First-principles data

Compound, Space group, Case, Functional, Result
orthorhombic CsCuClBr, Cmcm, -, r2SCAN+D4, volume per atom 30 Å³ per atom
orthorhombic NiAu2Cu, Pmmm, -, DFT (r2SCAN), volume per atom 14 Å³ per atom
trigonal MgCu2S2, P-3m1, -, mBEEF, volume per atom 15 Å³ per atom
orthorhombic Y2NiAg, Amm2, +6.75% [001]/[100] shear strain, DFT (PBEsol), softest optical mode frequency at q = 0 (negative if unstable) 93.69 cm-1